Simulation summary

Formula, Space group, Method, Remark, Result
Ba2BN2Cl, I4132, r2SCAN shifted to the HSE06 gap, -, "E_onset (direct absorption, α = 10/μm) 4.49 eV; α_direct at λ = 589 nm 0.00 per μm; theoretical maximum power conversion efficiency of a 0.5 μm thick solar cell from direct absorption 0.0 %"
Sr₂Zn₄Ge₃Bi, "P4̄m2, no. 115", r2SCAN, -, ε_2 at 0.5 eV excluding the intraband (Drude) term 20; ε_2 at 0.75 eV excluding the intraband (Drude) term 12; ε_2 at 1 eV excluding the intraband (Drude) term 11; ε_2 at 1.25 eV excluding the intraband (Drude) term 12; ε_2 at 1.5 eV excluding the intraband (Drude) term 12; ε_2 at 2 eV excluding the intraband (Drude) term 22
Li₆NICl₂, "C2/m, no. 12", r2SCAN, -, density-of-states mass of conduction electrons 0.53 m₀; conduction-band effective DOS at 300 K 9.6e+18 cm^-3; energy offset of the second conduction band from the first 0.10 eV; m_h* 3.0 m₀; DOS effective mass m*_DOS (holes) 8.0 m₀; hole effective density of states (Nv) at 300 K 5.6e+20 cm^-3
Zr3FeIr2ZnAl2, Amm2, r2SCAN, -, d_NN(Fe–Al) 2.52 Å; d_NN(Fe–Zn) 2.60 Å; d_NN(Ir–Al) 2.70 Å; d_NN(Zr–Ir) 2.77 Å
Cd₂Fe(PO₄)₂, "P1̄, no. 2", r2SCAN+U, -, density-of-states mass of conduction electrons 0.46 m₀; conduction-band effective DOS at 300 K 7.9e+18 cm^-3; splitting between the lowest CB and the next like-spin CB 0.86 eV; DOS effective mass m*_DOS (holes) 29 m₀; hole effective density of states (Nv) at 300 K 3.8e+21 cm^-3; energy separation to the next valence band of the same spin 0.51 eV
LiTmIn2Cl6, P21/c, r2SCAN+rVV10, 4f levels left out, distance to the convex hull 8 meV atom⁻¹; calculated density 4.01 g/cc
Na₃SbO₃, "I4̄3m, no. 217", r2SCAN, -, electron effective mass 6.20 m₀
AgNbF₆, "R3̄, no. 148", r2SCAN, -, average Bader charge of Ag 0.88 e; average Bader charge of Nb 3.15 e; average Bader charge of F -0.67 e
NaVTeO₆, "P3̄1c, no. 163", r2SCAN, -, electric field gradient V_zz at Na -0.126 ×10²¹ V/m²; Na-site field-gradient asymmetry parameter 0.00; size of the Na NMR quadrupolar coupling C_Q 0.316 MHz; Na NQR frequency ν_NQR (highest line) 0.158 MHz; electric field gradient V_zz at V 0.90 ×10²¹ V/m²; V-site field-gradient asymmetry parameter 0.00
La₆CoNi₂, "P2₁/c, no. 14", r2SCAN, -, PDOS(E_F) of lanthanum 5d orbitals per eV per atom of La 1.03; PDOS(E_F) of lanthanum 4f orbitals per eV per atom of La 0.095; PDOS(E_F) of cobalt 3d orbitals per eV per atom of Co 0.39; PDOS(E_F) of nickel 3d orbitals per eV per atom of Ni 0.23
Y₂Cu₂Si₃, "Cmcm, no. 63", r2SCAN, -, ε_2 at 0.5 eV excluding the intraband (Drude) term 27; ε_2 at 0.75 eV excluding the intraband (Drude) term 28; ε_2 at 1 eV excluding the intraband (Drude) term 22; ε_2 at 1.25 eV excluding the intraband (Drude) term 21; ε_2 at 1.5 eV excluding the intraband (Drude) term 23; ε_2 at 2 eV excluding the intraband (Drude) term 20
Y₅Rh₂Au, "I4/mcm, no. 140", r2SCAN, -, plasma energy 2.11 eV; root mean square (RMS) electron velocity on the Fermi surface 2.68 ×10⁵ m/s; ρ_0λ product 31.5 ×10⁻¹⁶ Ω m²; minimum unscreened plasma frequency 1.98 eV; largest principal value of ω_p 2.17 eV; resistivity × MFP along the best axis 30.2 ×10⁻¹⁶ Ω m²
V₄N₃, "I4/mmm, no. 139", r2SCAN, -, net magnetic moment μ 0.00 μ_B/atom
Mn2TaAl, P4/mmm, r2SCAN, -, Fermi-level density of states 0.44 per eV per atom
LiAg₂PdCl₆, "P1, no. 1", r2SCAN, -, electron effective mass 3.20 m₀
Pb₃P₂S₈, "P2₁3, no. 198", r2SCAN+rVV10, -, bulk modulus K 25 GPa
ζ-dimanganese nitride, -, r2SCAN, -, average Bader charge of Mn 0.81 e; average Bader charge of N -1.63 e
Fe₂SnSb₂, "C2/c, no. 15", r2SCAN, -, DOS at the Fermi level (SOC included) 0.62 per eV per atom
LiS2, P21/c, r2SCAN, -, energy spacing of the two uppermost valence bands 0.18 eV
HfTi7N8, Fm-3m, r2SCAN, -, DOS at the Fermi level (SOC included) 0.43 per eV per atom; atomization energy per atom with SOC 6.72 eV atom⁻¹
Sr₃Mg₄Si₄, "Immm, no. 71", r2SCAN, -, ε_2 at 3 eV excluding the intraband (Drude) term 22; ε_2 at 5 eV excluding the intraband (Drude) term 4.9
G-phase Ti₆Ni₁₆Ge₇, -, r2SCAN, -, shear modulus μ 91.6 GPa; Young's modulus E 238 GPa; Poisson coefficient 0.30; calculated density 8.01 g/cc; K 197 GPa; elastic anisotropy index Aᵁ 0.00
Ti₄Fe₂In₅, "P2/m, no. 10", r2SCAN, -, PDOS(E_F) of titanium 3d orbitals per eV per atom of Ti 0.76; PDOS(E_F) of iron 3d orbitals per eV per atom of Fe 0.54; PDOS(E_F) of indium 5s orbitals per eV per atom of In 0.029; PDOS(E_F) of indium 5p orbitals per eV per atom of In 0.22
Tl₄PbU₃O₁₂, "Im3̄m, no. 229", r2SCAN, -, electron effective mass 7.70 m₀
MgPt₂Zn, "Cmmm, no. 65", r2SCAN, -, average Bader charge of Mg 1.63 e; average Bader charge of Pt -1.12 e; average Bader charge of Zn 0.61 e
YAuGa, Pnma, r2SCAN, -, gallium 4p occupation number per atom 2.6; centre of gravity of the occupied Ga 4p states with respect to the Fermi energy -2.62 eV
TaNb₄In, "C2/m, no. 12", r2SCAN, -, average Bader charge of Ta 0.00 e; average Bader charge of Nb 0.17 e; average Bader charge of In -0.68 e
Mg4PdPt2Au, R-3m, r2SCAN, -, real part of the dielectric constant at a wavelength of 633 nm -11; ε″(633 nm) 11
C₆H₁₂CuN₆O₁₀, "P1̄, no. 2", r2SCAN+U+rVV10, -, d_NN(N–H) 1.01 Å; d_NN(C–H) 1.09 Å; d_NN(O–N) 1.23 Å; d_NN(C–O) 1.26 Å; d_NN(Cu–O) 1.93 Å
Y₂CoIr₄P₃, "P4̄m2, no. 115", r2SCAN, -, largest sphere-integrated spin magnetic moment 1.72 μB
Li8Mn4O11, P1, r2SCAN+U, -, d_NN(Mn–O) 1.87 Å; d_NN(Li–O) 1.90 Å
Ca₃SbP, "Pmmn, no. 59", r2SCAN+rVV10, -, electron effective mass 0.48 m₀